Task: estimate the optB86b-vdW result for K2VNbO6 (Pm, no. 6).
Answer: theoretical Eg^dir 1.830 eV